crystal; symmetry; theory; result
TiF4; I4/mmm; r2SCAN+rVV10; "basal-plane hole effective mass 3.1 m_0; hole effective mass along [001] 4.2 m_0"
TlCuHgS2; P2/c; r2SCAN+rVV10; "avg. Bader charge (Tl) 0.64 e; avg. Bader charge (Cu) 0.40 e; avg. Bader charge (Hg) 0.48 e; avg. Bader charge (S) -0.76 e"
Ca3AuIn3Sn2; P-62m; DFT (r2SCAN); "avg. Bader charge (Ca) 1.38 e; avg. Bader charge (Au) -1.38 e; avg. Bader charge (In) -0.03 e; avg. Bader charge (Sn) -1.34 e"
Ag2O; Cmcm; DFT (r2SCAN); "avg. Bader charge (Ag) 0.50 e; avg. Bader charge (O) -1.00 e"
dhcp Gd; -; DFT (r2SCAN); "ħω_p 2.54 eV; root-mean-square Fermi velocity 3.74 ×10⁵ m/s; ρ0 × λ 28.9 ×10⁻¹⁶ Ω m²; lowest plasma frequency ωp 0.56 eV; Drude plasma energy (maximum over directions) 3.09 eV; resistivity × MFP along the best axis 19.7 ×10⁻¹⁶ Ω m²"
Y4IrGe8; Pmm2; DFT (r2SCAN); "unscreened free-carrier plasma energy ħω_p 3.73 eV; minimum principal-axis bare plasma energy ħω_p,min 1.60 eV; lowest plasmon energy 15.81 eV; solar absorptance of an opaque sample 43 %; daylight transmission at 10 nm thickness 31 %; width of the hyperbolic region 0.00 eV"
SrIn4Sn4; P4_2/nmc; DFT (r2SCAN); "unscreened free-carrier plasma energy ħω_p 2.47 eV; minimum principal-axis bare plasma energy ħω_p,min 2.13 eV; lowest plasmon energy 11.82 eV; −ε1/ε2 at 633 nm 0.75; solar absorptance of an opaque sample 25 %; daylight transmission at 10 nm thickness 12 %"
Rb2U2NpS6; C2/m; r2SCAN+rVV10; D(EF) 0.14 per eV per atom
Mg2CuIn8; P4/mmm; DFT (r2SCAN); "unscreened free-carrier plasma energy ħω_p 7.80 eV; lowest plasmon energy 11.49 eV; −ε1/ε2 at 633 nm 2.0; solar absorptance of an opaque sample 12 %; daylight transmission at 10 nm thickness 14 %; width of the hyperbolic region 0.00 eV"
Cs2VCl4F2; C2/m; r2SCAN+U+rVV10; "energy above the hull (EAH) 2 meV per atom; ρ_calc 3.57 g/cm^3"
IrPTe; Pca2_1; r2SCAN shifted to the HSE06 gap; "n(0) 3.86; clamped-ion dielectric permittivity ε(∞) 14.9; refractive index n (λ = 589 nm) 4.68; long-wavelength birefringence 0.152; Δn at 589 nm 0.567; threshold energy for direct absorption of 1 per micrometer 2.12 eV"
C9H6N2O; P-1; r2SCAN+rVV10; "mean C Bader volume 10.1 Å³; mean H Bader volume 6.0 Å³; mean O Bader volume 14.0 Å³; mean N Bader volume 23.0 Å³"
CdIn2I2Cl2; C2/m; r2SCAN+rVV10; "valence-band density-of-states effective mass 5.8 m_0; effective DOS Nv (T = 300 K) 3.5e+20 cm⁻³; energy separation ΔE to the next valence band 0.04 eV"
BaZn2AlSi; I4mm; DFT (r2SCAN); "Ba 5p orbital occupancy per atom 6.0; barycentre of the filled part of the Ba 5p band referenced to the Fermi energy -13.22 eV; Zn 3d orbital occupancy per atom 10; barycentre of the filled part of the Zn 3d band referenced to the Fermi energy -7.35 eV; Al 3p orbital occupancy per atom 3.0; barycentre of the filled part of the Al 3p band referenced to the Fermi energy -2.41 eV"
Rb2Hf3OF12; R-3m; DFT (r2SCAN); K0 66 GPa
CeHBrCl; P6_3mc; r2SCAN+rVV10; "avg. Bader charge (Ce) 1.93 e; avg. Bader charge (H) -0.58 e; avg. Bader charge (Br) -0.64 e; avg. Bader charge (Cl) -0.70 e"